Calculated properties

compound, system, method, remark, "relative energy of substitutional W, referenced to the most stable W state there [eV]", relative stability of the W_Ru–V_Ru pair (energy above the most stable W state there) [eV]
W diffusion along the coincidence interface of Ru(0001) with N-terminated TiN(111), "near-coincidence 16:13 cell, rotated through 13.9°, TiN layer under 0.3% and 0.3% in-plane strain", RPBE, the same calculation in r2SCAN missed its lab check; an idealized interface, 0.00, 0.66